MACE-MPA-0 (machine-learned potential) run on Nb2Sn (I4/mmm) finished: volume per atom = 19.4 Å3/atom
r²SCAN run on AgGaSc (P63/mmc) finished: volume per atom = 18.4 Å3/atom
r2SCAN+D3(BJ) run on MoNbSe2Te2 (Cm) finished: volume per atom = 23.3 Å3/atom
r²SCAN run on BaCuNiP4 (I-4m2) finished: volume per atom = 18.1 Å3/atom